Computed values

With PET-OMat-S (machine-learned potential), we obtain for Co4Ni2Al9 [No. 146] an isotropic aggregate VS of 3.962 km/s and a Debye temperature from elastic constants of 548.0 K.

Calculations on CsBi2F7 [No. 65] with DFT (PBEsol) yield an isotropic aggregate VS of 1.712 km/s and a Debye temperature from elastic constants of 212.7 K.

With MACE-MPA-0 (machine-learned potential), we obtain for Cr4Ru8BeSn3 [No. 221] (remark: not the ground state) an isotropic aggregate VS of 2.892 km/s and a Debye temperature from elastic constants of 396.0 K.

With PET-OMat-S (machine-learned potential), we obtain for Ni7PdAu6Al2 [No. 5] an isotropic aggregate VS of 1.821 km/s and a Debye temperature from elastic constants of 253.7 K.

Calculations on Ir6Zn3AlGa2 [No. 65] with r2SCAN meta-GGA yield an isotropic aggregate VS of 2.696 km/s and a Debye temperature from elastic constants of 375.9 K.

Calculations on Y4Al5Zn [No. 38] with PET-MAD-S 1.6 (machine-learned potential) yield an isotropic aggregate VS of 3.169 km/s and a Debye temperature from elastic constants of 370.1 K.

Calculations on ordered PtSe0.75S0.25 [No. 221] with DFT (PBEsol) yield an isotropic aggregate VS of 1.636 km/s and a Debye temperature from elastic constants of 213.7 K.

Calculations on Cd4ZnS5 [Imm2] with DFT (PBEsol) yield an isotropic aggregate VS of 2.047 km/s and a Debye temperature from elastic constants of 239.2 K.